Calculated properties

With PBEsol, we obtain for the (001) surface of CoGa2 (space group Cmcm) (12.1 Å film) a surface formation energy of 1.6 J/m².
Calculations on a (010)-oriented surface of CuSnSbSe3 (space group P2_1/m) (thickness t = 8.0 Å) with HSE06 (remark: doubtful: it includes the strain energy of another functional's geometry) yield a surface formation energy of 0.1 J/m².